Calculated properties

## Sn3As4 (P-43m)
r²SCAN+rVV10 and r²SCAN results
strongest infrared line: 227 cm-1
strongest infrared line's intensity: 786 km/mol
total infrared intensity: 985 km/mol
highest polar longitudinal frequency: 237 cm-1

## MgHgO2 (C2/c)
r²SCAN results
strongest infrared line: 576 cm-1
strongest infrared line's intensity: 730 km/mol
total infrared intensity: 2192 km/mol
highest polar longitudinal frequency: 702 cm-1

## KTe3O6F (R-3)
r²SCAN results
strongest infrared line: 352 cm-1
strongest infrared line's intensity: 2837 km/mol
total infrared intensity: 9427 km/mol
highest polar longitudinal frequency: 752 cm-1

## SrAs2O6 (P63/mcm)
r²SCAN results
strongest infrared line: 533 cm-1
strongest infrared line's intensity: 2593 km/mol
total infrared intensity: 5652 km/mol
highest polar longitudinal frequency: 780 cm-1